Calculated properties

Compound, Symmetry, System, Functional, Remark, Calculated band gap [eV], lab value
Ru₂TaVO₈, "Imm2, no. 44", -, HSE06, -, 0.0, -
ordered CdS₀.₆Te₀.₄, "Imm2, no. 44", -, r²SCAN, -, 0.7, "CdS0.6Te0.4 (alloy): optical gap 1.54 eV (film, direct allowed transition, Tauc plot)"
RhSeSO₈, "Cm, no. 8", pressurized to 2 GPa, B3LYP, "doubtful: the run may have ended in a false, metastable or unconverged electronic or spin state", 0.0, -
CsRbSb₂O₅, "P1, no. 1", -, r²SCAN, -, 3.7, -
LaZn2GaAl, Imm2, at 8 GPa, mBEEF, -, 0.0, -
PbHg2SeTe2, Cm, -, r²SCAN, -, 0.8, -
FeNi₃S₄, "P4̄3m, no. 215", -, r²SCAN, doubtful, 0.0, -
Fe₂Ni₉Sn, "P4/mmm, no. 123", -, HISS, -, 0.0, -
Ti2Cu3, I4/mmm, +1% biaxial strain in the (001) plane, WC, -, 0.0, -
SrB₂PbO₆, "R3̄, no. 148", biaxially strained by +1.5% in the (0001) plane, HSE06, -, 3.7, -
LaGaH6, R-3m, -, r²SCAN, doubtful: the gap is so narrow that the bands may be crossed or inverted, 0.1, -
Rb2KAu3Bi2, R-3m, +4.5% shear strain between [0001] and [11-20], HSE06, -, 1.4, -